According to DFT-PBEsol, the (110) surface of HfSnS4 in Imma (7.7 Å film) has a valence band maximum below the vacuum level of 6.19 eV. At the r2SCAN+D3(BJ) level, a two-dimensional crystal of tungsten(VI) sulfide in No. 130 (1-layer) shows a valence band maximum below the vacuum level of 5.96 eV.